First-principles data

- β-Si$_3$N$_4$ in P6$_3$/m, vacancy on the nitrogen sublattice ($\mathrm{V_{N}}$), charge +2, spin 1/2, on the N site with 3 Si at a mean 1.73 Å, about Cs symmetry, nucleus: Si with 3 N at 1.68 Å, 3.49 Å from the atom with the most spin: HSE06 (remark: this charge is never the stable one) N↑ − N↓ in the atom's Voronoi cell 0.207 electrons, s-projected spin magnetization within the atom's PAW sphere 0.010 electrons, net p-electron spin within the atom's projector augmented-wave sphere 0.035 electrons, d-projected spin magnetization within the atom's PAW sphere 0.011 electrons
- aqueous equilibrium [MoO3(OH)]⁻ + C4H6O6 ⇌ [MoO2(C4H4O6)(OH)(H2O)]⁻, ligand, in any protonation state: L-tartrate: DLPNO-CCSD(T)/CBS//B3LYP-D4 plus ωB97M-V/SMD solvation with no outer waters (remark: not checked against measurements, and ωB97M-V/SMD's mean absolute error on binding constants is 8.1 log units) log K$_{eq}$ at 25 °C 2.7
- bare C54-TiSi2(001), reaction C2H3O2* → C2H3O* + O* at a full inhibitor layer of acetic acid (bound by AcOH → C2H3O2* + H*; 3.2 per nm²), 1.57 nm² cell: r2SCAN+rVV10 (remark: this method missed its lab check on layers' densities and losses; the products may lie far above their lowest places; the slab has a lower form) reaction energy with products adsorbed 0.14 eV
- PtAg$_3$ in Pm-3m, (111) single crystal, in-plane transport perpendicular to [10-1], fully diffuse surface scattering (p = 0): r2SCAN + a Boltzmann size-effect model (remark: not checked against measurements; its bulk resistivity comes from a calculation that missed its lab check) film resistivity ρ at t = 5 nm, T = 295 K 12.6 μΩ-cm, film resistivity ρ at t = 10 nm, T = 295 K 7.78 μΩ-cm, film resistivity ρ at t = 20 nm, T = 295 K 5.24 μΩ-cm